Calculated properties

Q: What does PBEsol give for SnZr2Mg in I4/mmm?
A: The intrinsic resistivity at 300 K is 17 uOhm cm.

Task: estimate the MACE-MPA-0 (machine-learned potential) result for BaSrBiSbO6 in Cm.
Answer: volume per atom 16 Å³/atom

Task: estimate the HSE06 result for SnPb3MgS5 in R3m (-1.2% uniaxial strain along [0001]).
Answer: calculated energy band gap 0.6 eV

Q: What does OFR2 give for Mg2NiO3 in Immm (-1.5% uniaxial strain along [100])?
A: The volume per atom is 9 Å³/atom.

Q: What does LDA give for CoZrSi in P4/nmm?
A: The volume per atom is 14 Å³/atom.

Q: What does r²SCAN+rVV10 give for VTiGe in P4/nmm?
A: The N(E) within ~0.2 eV of EF is 0.526 states/eV per atom.

Task: estimate the EAM (force field) result for PtCu4 in I4/m.
Answer: volume per atom 12 Å³/atom

Q: What does HSE06 give for TiSnO4 in Cmmm (on the lattice of HfSnO4)?
A: The calculated energy band gap is 3.0 eV.

Q: What does mBEEF give for AlInBeSe4 in I-4?
A: The ΔHf is -0.8 eV atom⁻¹.

Task: estimate the OFR2 result for Hf2ZrGa3 in Cmmm.
Answer: N(E) within ~0.2 eV of EF 0.614 states/eV per atom

Task: estimate the AM05 result for InSb-IV in Cmcm (+1.2% uniaxial strain along [100]).
Answer: N(E) within ~0.4 eV of EF 0.385 states/eV per atom

Q: What does AM05 give for Pb2Sn2CGe3 in Pmm2 (remark: doubtful: it includes the strain energy of another functional's geometry)?
A: The ΔHf is 0.5 eV atom⁻¹.

Task: estimate the r2SCAN result for 2H-Ge (-1.5% uniaxial strain along [1-100]).
Answer: ΔE vs. the undeformed cell 2.725 meV/atom and axial stress under uniaxial loading (tensile positive) -2.297 GPa

Task: estimate the PBEsol result for C15 Cr2Ta (+1.5% biaxial strain in the (111) plane).
Answer: wavenumber of the lowest-lying optical phonon at the Brillouin zone centre (negative if imaginary) 147.8 cm⁻¹

Q: What does PET-MAD-S 1.6 (machine-learned potential) give for NaAsS2 in C2/c?
A: The bulk modulus B0 is 25 GPa.

Task: estimate the AM05 result for Na2GeBr2Cl2 in Cmmm (remark: doubtful).
Answer: mean high-frequency relative permittivity 3.491 and n∞ (orientational average) 1.868